Calculated properties

Ta2Au2Ge (tantalum gold germanide) (space group P21/m) | DFT (r2SCAN) | net magnetization: 0.00 μ_B/atom
La13Gd3O23 (lanthanum gadolinium oxide) (space group P3m1) | DFT (r2SCAN) (remark: the magnetic order is undecided) | net magnetization: 0.18 μ_B/atom
VCuSi (space group P-62m) | DFT (r2SCAN) | net magnetization: 0.61 μ_B/atom
LiZn2InTe4 (lithium zinc indium telluride) (space group I-4) | hybrid DFT (HSE06) | net magnetization: 0.00 μ_B/atom
FeRh3Al4 intermetallic (space group Im-3m) | DFT (r2SCAN) (remark: the magnetic order is undecided) | net magnetization: 0.00 μ_B/atom
Ta4Mo2Fe7 intermetallic (space group R-3m) | DFT (r2SCAN) | net magnetization: 0.00 μ_B/atom
Ga2SrGeN4 (space group P3121) | DFT (r2SCAN) | net magnetization: 0.00 μ_B/atom
ZrNbSi2 (zirconium niobium silicide) (space group P21/m) | DFT (r2SCAN) | net magnetization: 0.00 μ_B/atom
Bi2Sb2TeSe5 (space group P21/m) | r2SCAN+rVV10 | net magnetization: 0.00 μ_B/atom
Fe4ZrO8 (iron zirconium oxide) (space group C2) | DFT (r2SCAN) | net magnetization: 0.00 μ_B/atom
Y2TaS5 (yttrium tantalum sulfide) (space group P-3) | r2SCAN+rVV10 (remark: the magnetic order is undecided) | net magnetization: 0.01 μ_B/atom
Ba2SrFeN3 (space group R-3) | DFT (r2SCAN) | net magnetization: 0.00 μ_B/atom
ThFe2SiC (space group Cmcm) | DFT (r2SCAN) | net magnetization: 0.00 μ_B/atom
Sc2Ti3Co3Pd12 intermetallic (space group R-3m) | DFT (r2SCAN) (remark: the magnetic order is undecided) | net magnetization: 0.18 μ_B/atom
NbV2In intermetallic (space group Fm-3m) | DFT (PBEsol) | net magnetization: 0.00 μ_B/atom
Nb3S4 (niobium sulfide) (space group Pmma) | DFT (r2SCAN) | net magnetization: 0.00 μ_B/atom
Pb7Ti3O20 (lead titanium oxide) (space group Cmmm) | r2SCAN+U+rVV10 | net magnetization: 0.00 μ_B/atom
AuSr3PO2 (space group Pbcm) | DFT (r2SCAN) | net magnetization: 0.00 μ_B/atom
GaSnO2 (space group P-3) | r2SCAN+rVV10 | net magnetization: 0.00 μ_B/atom
TiB4 (titanium boride) (space group Immm) | DFT (r2SCAN) | net magnetization: 0.00 μ_B/atom
RhVS4 (rhodium vanadium sulfide) (space group P41) | HSE06+D3 | net magnetization: 0.00 μ_B/atom
Sc3Fe2CoGe3 (scandium iron cobalt germanide) (space group Pnma) | DFT (r2SCAN) | net magnetization: 0.00 μ_B/atom
ScWAs3 (scandium tungsten arsenide) (space group Pmn21) | r2SCAN+rVV10 | net magnetization: 0.00 μ_B/atom
YBiCo2Se5 (space group P21/m) | r2SCAN+U+rVV10 | net magnetization: 0.00 μ_B/atom